- AgAlS2 (silver aluminum disulfide) (space group R3m, #160): r²SCAN+rVV10 crystal density 4.53 g/cm^3, energy above the convex hull of competing phases 69 meV/atom, energy of cohesion 4.10 eV/atom [observed: AgAlS2 (chalcopyrite, I-42d): density 3.94 g/cm³]
- ZrCl3 (zirconium trichloride) (space group R-3c, #167): r²SCAN+D4, from the optical spectrum free-carrier plasma frequency ω_p 2.67 eV
- Na2H2O (space group R3m, #160): DFT (r2SCAN) maximum thickness-mode coupling k_t² for longitudinal bulk acoustic waves 23.1 %, maximum longitudinal piezoelectric constant e_33 0.63 C/m²
- ScLiCs2Cl6 (space group P-3m1, #164): r²SCAN+rVV10 highest Γ-point phonon frequency without LO–TO splitting 414 1/cm, position of the strongest Raman peak between 120 and 400 cm⁻¹ 285 1/cm, absolute Raman efficiency of the dominant line in the 120–400 cm⁻¹ window 86.1 10⁻⁹ per cm and steradian, combined scattering efficiency of all Raman peaks from 120 to 400 cm⁻¹ (longitudinal optical phonons omitted) 200.4 10⁻⁹ per cm and steradian, area of the most intense Raman band in the 120–400 cm⁻¹ range as a percentage of the full-spectrum area 38 %
- BiAuBa (space group P-6m2, #187): r²SCAN+rVV10 formation energy from the elements -0.89 eV/atom
- In3MgCa2 (space group P3m1, #156), wavelength: 300, thickness: 10: PBEsol, for the best-conducting or the mean polarisation lowest plasmon energy for the most conductive or the average polarisation 11.13 eV
- ScKSe2 (space group R-3m, #166): DFT (r2SCAN) optical permittivity ε_opt 5.82
- SrSnO3 (strontium stannate) (space group Imma, #74): DFT (r2SCAN) optical permittivity ε_opt 3.97, lowest zone-centre optical mode frequency 73 1/cm, maximum zone-center phonon frequency with LO-TO splitting 764 1/cm, frequency of the softest polar mode 116 1/cm, birefringence Δn at zero frequency 1.06